Simulation summary

* orthorhombic HfAl in Cmcm, site-exchange disorder, direction-averaged, atomic motion neglected, long-range order 0.75, ordered limit 1, random limit 0: LDA + Kubo-Greenwood on PBEsol geometries (remark: not checked against measurements; a cell changed shape, which a film might not allow) ρ_0 154 micro-ohm cm
* orthorhombic Ru2Si in Pnma, randomly distributed substitutional Si on Ru sites, 6.2 defects per 100 lattice sites, i.e. 9% of the Ru sublattice, static lattice, directionally averaged: PBEsol + Kubo-Greenwood (remark: not checked against measurements) ρ_0 178 micro-ohm cm, specific residual resistivity of the defects ρ_0/c 28 μΩ cm per % of sites